Simulation summary

With PBEsol ΔSCF on HSE06 geometries, we obtain for an N atom (bonded to 3 Si at 1.64 to 1.80 Å; 2.9 Å from the defect's centre; 4.3 Å into the amorphous Si3N4 from the interface at the Ga face (0001) of GaN) at an N vacancy (charge +1; 5.1 Å into the amorphous Si3N4 from the interface at the Ga face (0001) of GaN) in a stack of slab of GaN with Si3N4-covered polar faces (remark: atoms' shifts narrowly missed their lab check; one small model of the interface; includes a wider rearrangement of the stack; atoms move off their sites) a final-state contribution to the N 1s core-level shift relative to the same atom without the defect of -0.19 eV.